{"compound": "Mg2Sc6FeCo3", "space_group": "I4mm", "method": "r²SCAN", "formation energy [eV/atom]": -0.20}
{"compound": "GaWCN", "space_group": "P3m1", "method": "HSE06", "remark": "doubtful: it includes the strain energy of another functional's geometry", "formation energy [eV/atom]": 0.22}
{"compound": "Hf2TiSe3S3", "space_group": "P1", "method": "r2SCAN+D3(BJ)", "formation energy [eV/atom]": -1.62}
{"compound": "Hg2Sn2Bi3As", "space_group": "C2", "method": "HSE06", "remark": "doubtful: it includes the strain energy of another functional's geometry", "formation energy [eV/atom]": 0.05}